Calculations on full-Heusler AlCo₂Mn with HSE06 (remark: doubtful) yield a longitudinal acoustic velocity (polycrystalline average) of 5.527 km/s, a transverse elastic wave velocity in the polycrystal of 3.426 km/s and a Debye temperature derived from elastic moduli of 473.1 K.
Calculations on GeIrMnTi (F4̄3m, No. 216) with vdW-DF3-opt1 yield a longitudinal acoustic velocity (polycrystalline average) of 5.687 km/s, a transverse elastic wave velocity in the polycrystal of 2.971 km/s and a Debye temperature derived from elastic moduli of 418.8 K.
Calculations on Cr₂NbW (Fm3̄m, No. 225) with MACE-MPA-0 (machine-learned potential) yield a longitudinal acoustic velocity (polycrystalline average) of 6.002 km/s, a transverse elastic wave velocity in the polycrystal of 2.561 km/s and a Debye temperature derived from elastic moduli of 353.9 K.
With MACE-MPA-0 (machine-learned potential), we obtain for CoFeGeTi (F4̄3m, No. 216) a longitudinal acoustic velocity (polycrystalline average) of 6.554 km/s, a transverse elastic wave velocity in the polycrystal of 3.348 km/s and a Debye temperature derived from elastic moduli of 486.7 K.
Calculations on RhTeV (F4̄3m, No. 216) with SevenNet-l3i5 (machine-learned potential) yield a longitudinal acoustic velocity (polycrystalline average) of 3.757 km/s, a transverse elastic wave velocity in the polycrystal of 1.450 km/s and a Debye temperature derived from elastic moduli of 181.2 K.
With MACE-MPA-0 (machine-learned potential), we obtain for H₆NaPbRh (F4̄3m, No. 216) a longitudinal acoustic velocity (polycrystalline average) of 3.244 km/s, a transverse elastic wave velocity in the polycrystal of 1.481 km/s and a Debye temperature derived from elastic moduli of 220.1 K.
Calculations on NbPd7 (Fm-3m) (at 3 GPa) with SevenNet-l3i5 (machine-learned potential) yield a longitudinal acoustic velocity (polycrystalline average) of 5.126 km/s, a transverse elastic wave velocity in the polycrystal of 2.290 km/s and a Debye temperature derived from elastic moduli of 309.3 K.
Calculations on ordered Ga₀.₅Al₀.₅P₀.₂₅Sb₀.₇₅ (P1, No. 1) (P1 order with 42% unlike pairs) with PET-OMAD-S+D3(BJ) (machine-learned potential) yield a longitudinal acoustic velocity (polycrystalline average) of 4.555 km/s, a transverse elastic wave velocity in the polycrystal of 2.477 km/s and a Debye temperature derived from elastic moduli of 279.4 K.
Calculations on Pd₇W (Fm3̄m, No. 225) with PET-OMat-S (machine-learned potential) yield a longitudinal acoustic velocity (polycrystalline average) of 4.833 km/s, a transverse elastic wave velocity in the polycrystal of 2.421 km/s and a Debye temperature derived from elastic moduli of 326.3 K.
Calculations on OSc₃Tl (Pm3̄m, No. 221) with MACE-MPA-0 (machine-learned potential) yield a longitudinal acoustic velocity (polycrystalline average) of 5.130 km/s, a transverse elastic wave velocity in the polycrystal of 2.950 km/s and a Debye temperature derived from elastic moduli of 372.3 K.
With PET-OMat-S (machine-learned potential), we obtain for CuIn₄ (Im3̄m, No. 229) a longitudinal acoustic velocity (polycrystalline average) of 2.952 km/s, a transverse elastic wave velocity in the polycrystal of 1.313 km/s and a Debye temperature derived from elastic moduli of 150.3 K.
Calculations on Co2Pd3Ni3 (Pmmm) with PBEsol yield a longitudinal acoustic velocity (polycrystalline average) of 5.691 km/s, a transverse elastic wave velocity in the polycrystal of 2.992 km/s and a Debye temperature derived from elastic moduli of 433.6 K.
Calculations on AgCs₂F₆K (Fm3̄m, No. 225) with SevenNet-0 (machine-learned potential) (remark: doubtful: the cell is unstable against strain in DFT) yield a longitudinal acoustic velocity (polycrystalline average) of 3.306 km/s, a transverse elastic wave velocity in the polycrystal of 1.717 km/s and a Debye temperature derived from elastic moduli of 207.6 K.
Calculations on Mn₂Ni₃Pd₃ (Pmmm, No. 47) with PBEsol yield a longitudinal acoustic velocity (polycrystalline average) of 5.525 km/s, a transverse elastic wave velocity in the polycrystal of 2.983 km/s and a Debye temperature derived from elastic moduli of 426.1 K.
With PET-OMat-S (machine-learned potential), we obtain for LiLuNiPb (F4̄3m, No. 216) a longitudinal acoustic velocity (polycrystalline average) of 3.677 km/s, a transverse elastic wave velocity in the polycrystal of 2.149 km/s and a Debye temperature derived from elastic moduli of 272.7 K.
Calculations on H₆KMnNa (P4/nmm, No. 129) with PBEsol yield a longitudinal acoustic velocity (polycrystalline average) of 4.275 km/s, a transverse elastic wave velocity in the polycrystal of 2.404 km/s and a Debye temperature derived from elastic moduli of 343.9 K.